First-principles data

Within r2SCAN molecular dynamics, the recoil ejection of O from the surface of W(110), with half a layer of O in threefold hollows (2×1) (individual trajectory of oxygen recoiling perpendicularly outward from the very top of the slab, initial kinetic energy 7.778 eV, 3 O–W bonds to the surface, 0 K, 1.13 nm² cell) is found to have a vertical rise Δz of O at 5.77 fs of 0.54 Å, a vertical rise Δz of O at 12.93 fs of 1.06 Å, a vertical rise Δz of O at 23.18 fs of 1.58 Å, a vertical rise Δz of O at 34.59 fs of 2.02 Å and a vertical rise Δz of O at 51.92 fs of 2.53 Å.

Within r2SCAN molecular dynamics, the recoil ejection of O from the surface of monolayer of MoS2, then modified (added O: 0.7 per nm²) (kick along the outward normal to the O atom, which has 1 O-S bond to the surface and is outermost, 1.40 nm² cell at 0 K, one trajectory after a recoil of 4.231 eV) is found to have a vertical rise Δz of O at 8.63 fs of 0.52 Å, a vertical rise Δz of O at 27.52 fs of 1.06 Å, a vertical rise Δz of O at 48.52 fs of 1.54 Å and a vertical rise Δz of O at 72.52 fs of 2.04 Å.

The recoil ejection of O from the surface of fluorinated monoclinic HfO2(001), with 7.6 bridging F per nm² (O atom 1.71 Å below the topmost atom, with 3 O-Hf bonds to the surface, 12.16 eV recoil along the outward surface normal, 1.06 nm² cell, 0 K, single trajectory) was studied in r2SCAN molecular dynamics, where its vertical rise Δz of O at 45.47 fs equals 3.55 Å, its vertical rise Δz of O at 58.73 fs equals 4.07 Å and its vertical rise Δz of O at 74.39 fs equals 4.58 Å.

Within r2SCAN molecular dynamics, the recoil ejection of O from the surface of α-cristobalite SiO2(101) with 4.9 Si-CH3 per nm² (O atom 2.45 Å below the topmost atom, with 2 O-Si bonds to the surface, 11.92 eV recoil along the outward surface normal, 1.63 nm² cell, 0 K, single trajectory) is found to have a vertical rise Δz of O at 4.61 fs of 0.54 Å, a vertical rise Δz of O at 9.96 fs of 1.07 Å, a vertical rise Δz of O at 15.84 fs of 1.50 Å, a vertical rise Δz of O at 26.27 fs of 2.03 Å, a vertical rise Δz of O at 39.77 fs of 2.53 Å and a vertical rise Δz of O at 56.27 fs of 3.00 Å.